{"compound": "a-HfO2-coated WSe2 monolayer", "system": "O atom (bonded to 3 Hf at 2.06 to 2.14 Å; 6.4 Å into the amorphous HfO2 from the interface) in a stack", "method": "r2SCAN ΔSCF on HSE06+D3(BJ) geometries", "remark": "atoms' shifts narrowly missed their lab check; one small model of the interface", "core-level O 1s binding-energy shift (relative to the mean line inside the amorphous HfO2) [eV]": 0.33}
{"compound": "O(2×1)/Mo(110) with threefold-hollow adsorption at θ_O = 0.5", "system": "O atom (in OH; bonded to H, and to 3 Mo of the surface) of the adsorbed product of the step H2O → OH* + H* (H2O dissociates at a bond to H), adsorbed at an areal density of 0.89/nm²", "method": "RPBE ΔSCF on r2SCAN+rVV10 geometries", "remark": "not checked against measurements; the product may have lower forms", "core-level O 1s binding-energy shift (relative to O bonded to 2 H in gaseous H2O, after adding the adsorbate-free surface's work function) [eV]": -2.90}
{"compound": "amorphous SiO2 with a surface OH density of 4.1 nm⁻²", "system": "O atom (in C4H11O2Si; bonded to H and Si; accepting an H bond from O, donating an H bond to O) of the adsorbed product of the step O-Si(nPr)(OMe)2* + H2O → O-Si(nPr)(OH)(OMe)* + MeOH (earlier: Si(nPr)(OMe)3 binds at O-H and loses OMe as MeOH), adsorbed at an areal density of 0.69/nm²", "method": "PBEsol ΔSCF on r2SCAN+rVV10 geometries", "remark": "not checked against measurements; one small patch, and a learned potential made the glass; the surface is metastable, as it has a lower form; the product may have lower forms", "core-level O 1s binding-energy shift (relative to O bonded to 2 H in gaseous H2O) [eV]": -1.87}
{"compound": "a-SiO2 on a-InGaZnO4", "system": "O atom (bonded to 1 H at 0.98 Å, 1 Ga at 1.86 Å and 1 In at 2.10 Å; bonded to the added H; 1.3 Å into the amorphous InGaZnO4 from the interface) at an O vacancy with added 2 H (charge +4; 0.8 Å into the amorphous SiO2 from the interface) in a stack", "method": "HSE06 ΔSCF", "remark": "atoms' shifts narrowly missed their lab check; one small model of the interface; includes a wider rearrangement of the stack; the passivant doesn't stay bonded at the defect", "core-level O 1s binding-energy shift (relative to the same atom without the defect) [eV]": 2.81}